Computed values

Si(001)-(2×1) surface terminated with hydrogen except at the reaction site, band of the symmetric C-H stretch of CH3 bonded to Si (one mode per cell) at the reacting site after the step SiH3CH3(g) → SiH3* + CH3* (at the two atoms of one dimer (bare Si and bare Ge)), 2.4 nm² surface cell
functional: GGA-PBEsol
remark: not checked against measurements; the product may have lower forms
IR intensity per cell with the field normal to the surface: 1.2 km/mol

LaCl3 (10-10), reaction La* + 3 Cl* + N2H4(g) → La vacancy + LaCl3(N2H4)(g) at a top La atom (originally bonded to 8 Cl), 1.96 nm² supercell
functional: rev-vdW-DF2//r²SCAN+rVV10
remark: not checked against measurements
ΔE_rxn per atom removed (overall reaction): 3.25 eV

SiO2 on 4H-SiC(1-100), Si atom (bonded to 3 C at 1.85 to 1.92 Å; 1.9 Å from the defect's centre; 5.6 Å into the 4H-SiC from the interface) at a C vacancy (charge 0; 5.6 Å into the 4H-SiC from the interface) in a stack
functional: HSE06 hybrid DFT
remark: one small model of the interface
ground-state IAO charge of Si: 0.70 e

TaSi2 in P6_222, No. 180, one S atom captured by the Ta monovacancy, 5 Si and 1 Ta around the S atom, energy to form the vacancy counted, S2 gas as the S source, removed Ta placed in a pure Ta reservoir
functional: r²SCAN+rVV10 on rescaled r²SCAN geometries
remark: not checked against measurements
energy of solution ΔE_sol (ZPE not included): 4.02 eV
heat of solution with the ZPE correction calculated in r2SCAN: 4.05 eV

Ta2Si in I4/mcm, No. 140, free-standing wire, 0.65 nm across and running along [110],, modeled as a periodic Ta12Si6 cell of 18 atoms
functional: PBEsol on rescaled r²SCAN geometries
remark: this method missed its lab check on elements' work functions
work function Φ: 3.94 eV

Al(CH3)2ClI* → Al(CH3)2Cl* + I* step on the (001) face of Al/Cu-terminated η2-CuAl, indexed with b < c < a
functional: RPBE//rev-vdW-DF2
activation energy from the adsorbed reactant: 0.47 eV

a-In–Ga–Zn–O with cation ratio In:Ga:Zn = 1:2:1, O atom (bonded to 3 Ga; 3.22 Å from the defect) at interstitial H (charge -1; as H on metal; nearest metals Ga at 1.6 Å, Ga at 2.7 Å, Ga at 2.9 Å, Zn at 3.2 Å and Zn at 3.4 Å)
functional: LAK on r²SCAN geometries
remark: such values missed their lab check; a learned potential made the glass; usually not the lowest form at this charge
¹⁷O C_Q: 5.43 MHz

Al0.25Ga0.75N with Si3N4 films on its polar faces, Si atom (bonded to 3 N at 1.71 to 1.75 Å; 1.8 Å from the defect's centre; 1.6 Å into the amorphous Si3N4 from the interface at the metal face (0001) of Al0.25Ga0.75N) at an N vacancy (charge +1; 1.2 Å into the amorphous Si3N4 from the interface at the metal face (0001) of Al0.25Ga0.75N) in a stack
functional: PBEsol ΔSCF on HSE06 geometries
remark: atoms' shifts narrowly missed their lab check; one small model of the interface; the frozen core made Si's shifts 12% too large in test molecules
Si 2p chemical shift from the average binding energy in the bulk-like region of the amorphous Si3N4 in the absence of the defect: -0.04 eV
initial-state contribution to the Si 2p core-level shift relative to the mean line position inside defect-free amorphous Si3N4: 0.54 eV
total minus initial-state Si 2p BE shift, both measured from the mean line inside the amorphous Si3N4 with the defect absent: -0.58 eV

a-InGaZnO4 with 6.9 surface OH sites per nm², band of the bend of OH bonded to two Zn (mixed with the bend of OH bonded to Ga; the higher in wavenumber of 2 such; one mode per cell) at the reacting site before the step O-H* + O-AlMe2* → (O)2AlMe* + CH4 (earlier: AlMe3 monomer binds at O-H and loses Me as CH4), 1.2 nm² surface cell
functional: r²SCAN+rVV10
remark: one small patch, and a learned potential made the glass; noisy force constants
contribution of the assigned motion to the band: 50 %

non-crystalline In-Ga oxide of metal composition In:Ga = 2:1, Ga atom (bonded to 4 O; 3.99 Å from the defect) at interstitial H (charge -1; as H on metal; nearest metals Ga at 1.7 Å, In at 1.9 Å, In at 2.9 Å, In at 3.2 Å and Ga at 3.6 Å)
functional: r2SCAN meta-GGA
remark: such values missed their lab check; a learned potential made the glass; usually not the lowest form at this charge
⁷¹Ga C_Q: 13.2 MHz
quadrupolar asymmetry parameter η_Q: 0.64

polar orthorhombic HfO2 in Pca2_1, No. 29, carbon-vacancy pair (C_O–V_O), charge +3, spin 1/2, on the O site with 3 Hf at a mean 2.10 Å and the O site with 4 Hf at a mean 2.18 Å, about C1 symmetry, nucleus: Hf with 5 O at 2.05 to 2.13 Å and 1 C at 2.20 Å, 2.2 Å from the atom with the most spin
functional: HSE06 hybrid DFT
remark: the electron may be partly the host's own; the isotropic part lacks core polarization
¹⁷⁷Hf principal hyperfine coupling constant (smallest in magnitude): 45.3 MHz
principal component of A(¹⁷⁷Hf) with the second-largest magnitude: 47.5 MHz
principal component of A(¹⁷⁷Hf) with the largest absolute value: 67.3 MHz

alpha-Al2O3, fluorine-zirconium pair (F_O–Zr_Al), most stable configuration of each charge state
functional: DD-r²SCAN
remark: the supercell may bias an open shell's anisotropy; not checked against measurements
min eig(P_ij), elastic dipole tensor, q = -1, E_F − E_VBM = 0 (positive for expansion): 15.1 eV
intermediate principal value of the elastic dipole tensor (positive = expansive) for charge state -1, Fermi level at the VBM: 28.0 eV
largest principal value of the elastic dipole tensor in charge state -1 with the Fermi level at the VBM (positive for lattice expansion): 39.6 eV

α-cristobalite SiO2(101) with 4.9 Q³ silanols/nm², C atom (in a molecule with no bond to the surface; bonded to 3 H and O; one of 3 alike) of intact adsorbed B(OMe)3, surface coverage 0.61 nm⁻²
functional: PBEsol ΔSCF on r²SCAN+rVV10 geometries
remark: not checked against measurements
core-level C 1s binding-energy shift (relative to C bonded to 3 H and O in gaseous B(OMe)3): 0.14 eV

a-In–Ga–Zn–O with cation ratio In:Ga:Zn = 1:4:1, O atom (bonded to 1 In and 2 Ga at 1.86 to 2.17 Å), defect-free, melt-quenched sample 3
functional: r²SCAN with semicore states
remark: such values missed their lab check; a learned potential made the glass; the sign means little, as η is near 1
¹⁷O C_Q: 2.50 MHz

amorphous Si2N2O with 1.7 NH2, 3.4 OH and 3.4 NH per nm², reaction NH2* + N2H4 → NHNH2* + NH3 (surface group's replacement), 1.18 nm² cell
functional: rev-vdW-DF2//r²SCAN+rVV10
remark: not checked against measurements; its edge-sharing tetrahedra may be unusually reactive; one patch of a glass that a learned potential made
reaction barrier with respect to the adsorbed initial state: 1.39 eV
E_TS relative to the separated reactants: 0.46 eV
reverse activation energy relative to the adsorbed products: 1.08 eV

elementary step Co(CO)4* → Co(CO)3* + CO* on CoSi(100) (Co/Si termination) precovered with 2.6 N(CH3)2 per nm², supercell area of 1.17 nm²
functional: RPBE//rev-vdW-DF2
remark: the barrier may be too high, as the path starts above the reactants' lowest state; the saddle is mainly another motion than the bond's breaking
transition-state level on the energy profile, with the gas-phase reactant as zero: -0.26 eV